First-principles data

| formula | symmetry | system | method | remark | result |
|---|---|---|---|---|---|
| Ba3Ag5 | - | (110)-oriented film, ca. 9 Å thick, outermost barium exchanged for strontium | r2SCAN meta-GGA | - | computed band gap E_g 0.0 eV |
| TiCuAl | I4mm, #107 | neutral Cu vacancy, 27-site supercell | SG4 | - | density of states within about 0.4 eV of the Fermi energy 0.766 states/eV per atom |
| A15 Mo3Pt | - | vanadium substitutional on Mo, site fraction 1/24 | r2SCAN meta-GGA | - | a-axis lattice constant 4.979 Å; average nearest-neighbor distance at the 14-coordinate dopant site 2.884 Å; per-atom volume change ΔV/V_0 -0.358 % |
| CaTi2O4 | Cmcm | Re substituting for Ti, 1 in 12 | SG4 | - | density of states within about 0.4 eV of the Fermi energy 0.398 states/eV per atom |
| PtGaSi(101) | P4/nmm, #129 | d_slab = 10.1 Å | HISS | doubtful | density of states within about 0.2 eV of the Fermi energy 0.387 states/eV per atom |
| Au6Sn2Bi3Sb | Amm2, #38 | - | GGA-PBEsol | - | formation energy from the elements -0.1 eV atom⁻¹ |
| TaMnFeSn | F-43m | - | GGA-PBEsol | - | computed band gap E_g 0.1 eV |
| MgRhCuSn | F-43m | (110) surface, 11.1 Å film | r²SCAN+SOC | - | density of states within about 0.2 eV of the Fermi energy 0.403 states/eV per atom |
| BaPtAuBiSb(010) | P21/m, #11 | d_slab = 9.6 Å | HSE06 hybrid DFT | - | work function φ 3.8 eV |
| D024 TiPt3 | P63/mmc | - | DFT-LDA | - | density of states within about 0.4 eV of the Fermi energy 0.598 states/eV per atom |
| MnCoGa(110) | I4mm, #107 | d_slab = 8.3 Å | HSE06 hybrid DFT | - | net magnetization 1.8 μB per atom |
| Mg5In2Sn2 | C2/m, #12 | - | r2SCAN meta-GGA | - | a-axis lattice constant 15.83 Å; unit-cell edge length b 4.502 Å; c lattice constant 6.186 Å; density 4.502 g cm⁻³; mean nearest-neighbor separation 3.035 Å; β (conventional cell) 99.88 ° |